Simulation summary

r2SCAN predicts that Cu2Cr3SbSe8 (R-3m) (spins up-up-down) has a largest local magnetic moment (spin contribution) of 3.047 μB and an energy relative to the ferromagnetically initialized state of 41.24 meV per Cr atom.
HSE06 predicts that La2Ni2O5 (C2/c) has a largest local magnetic moment (spin contribution) of 1.696 μB.
HISS predicts that cubic MnAl (#221) (noncoplanar tetrahedral spin state) has a largest local magnetic moment (spin contribution) of 3.581 μB. Experiment gives MnAl (τ, P4/mmm) an ordered moment of 1.94 μB (for Mn).
HSE06 predicts that tetragonal Na2MnSnSe4 (#82) has a largest local magnetic moment (spin contribution) of 4.412 μB and a median ħω of optical transitions of 5.743 eV.
HSE06 predicts that triclinic MnZn2WO6 (#1) (120° spin-spiral state) has a largest local magnetic moment (spin contribution) of 4.506 μB and a relative total energy (ferromagnetic start = 0) of -8.270 meV per Mn atom.
HSE06 predicts that tetragonal GdAuOSe (#129) has a largest local magnetic moment (spin contribution) of 6.850 μB.
r2SCAN gives CuCoP2O7 (C2) (at 8 GPa) a largest local magnetic moment (spin contribution) of 2.809 μB.
r2SCAN+D4 gives C10H24Cu2N4O8 (P-1) (at 1 GPa) (remark: not the ground state) a largest local magnetic moment (spin contribution) of 0.640 μB.
r2SCAN gives monoclinic CuGeF4 (#15) a largest local magnetic moment (spin contribution) of 0.760 μB.
HISS predicts that La2FeAlO6 (P4/mmm) has a largest local magnetic moment (spin contribution) of 4.189 μB.
PBE predicts that orthorhombic LuMn4FeAl7 (#44) has a largest local magnetic moment (spin contribution) of 1.840 μB.
r2SCAN predicts that trigonal Na2MnF6 (#162) has a largest local magnetic moment (spin contribution) of 2.512 μB.